formula & space group & case & theory & remark & energy of formation [eV/atom] & measured \\
\hline
Se2F & #12 & - & r2SCAN+D3(BJ) & - & -0.57 & - \\
BaPdGa & #14 & - & GAM & doubtful: it includes the strain energy of another functional's geometry & -0.38 & - \\
Mo4GeC2P & P-6m2 & - & rVV10 & - & -0.08 & - \\
Pt6Te5S & #155 & - & PBEsol & - & -0.15 & - \\
BaPbAl4Se4Te4 & C222 & - & PET-MAD-S 1.6 (machine-learned potential) & - & -1.01 & - \\
HfTi2Cr2N5 & R3m & R3m order with 10% unlike pairs & MACE-MPA-0 (machine-learned potential) & not the ground state & -1.22 & - \\
BaPb2Te2Se & #71 & - & PET-OMat-S (machine-learned potential) & - & -0.91 & - \\
Cs2InCrBr6 & Fm-3m & - & PBEsol & not the ground state & -1.32 & - \\
Mg2ScNi9 & R-3m & - & r2SCAN & doubtful: it includes the strain energy of another functional's geometry & -0.23 & - \\
Ga4Al4Sb5As3 & P3m1 & - & r2SCAN+rVV10 & doubtful: it includes the strain energy of another functional's geometry & -0.28 & - \\
Hf4ZrVN4 & #8 & - & HSE06 & - & -1.40 & - \\
Rb2TcF6 & #164 & - & r2SCAN & - & -2.65 & - \\
C16H14IN3Se2 & #1 & - & PBEsol+D3(BJ) & doubtful: it includes the strain energy of another functional's geometry & 0.06 & - \\
TaPt2Pd & #59 & - & SevenNet-l3i5 (machine-learned potential) & - & -0.68 & - \\
Sr2CaNBi & P4/mmm & - & SevenNet-0+D3(BJ) (machine-learned potential) & - & -0.99 & - \\
Fe4Co3PtB4 & #38 & - & rSCAN & doubtful: it includes the strain energy of another functional's geometry & -0.19 & - \\
NaSbSeTe & #160 & - & PBEsol & - & -0.54 & - \\
ordered Ba0.5Sr0.5Al2O2Se2 & #21 & - & r2SCAN & - & -2.18 & - \\
Rh6CoPt & #65 & - & PBEsol & - & 0.02 & - \\
molybdenum mononitride (MoN) & #62 & - & WC & doubtful: it includes the strain energy of another functional's geometry & -0.58 & MoN (phase not stated): formation enthalpy -17 kcal/mol, or -0.369 eV/atom \\
MoVSi & #62 & - & PBEsol & - & -0.47 & - \\
Lu2AsO2 & #139 & - & PBEsol & - & -2.68 & - \\
PdRu8 & #139 & - & PBEsol & - & 0.12 & - \\
MgNa2SnSe4 & #82 & - & HSE06 & doubtful: it relaxed to a cell whose proportions differ from the given one's by over 8% & -1.02 & - \\
Hf5C4O & #166 & - & r2SCAN & - & -1.46 & - \\
NbCdI4 & #12 & - & vdW-DF-C09 & doubtful: the cells may be in different spin or electronic states, so their differences needn't come from the stated change & -0.76 & - \\
C6H17SbN2O5 & #2 & - & r2SCAN+D3(BJ) & - & -0.46 & - \\
Pd6AuCu2Sn3 & #47 & - & BEEF-vdW & - & -0.35 & - \\
MoPtAu & #65 & - & HSE06 & - & 0.00 & - \\
GaS2 & P-1 & - & BEEF-vdW & - & -0.54 & - \\
PdCo2PtGe2 & #156 & - & PET-OMat-S (machine-learned potential) & - & -0.19 & - \\
ordered Cd0.25Hg0.25Zn0.5S0.75Se0.25 & #8 & - & r2SCAN & - & -0.72 & - \\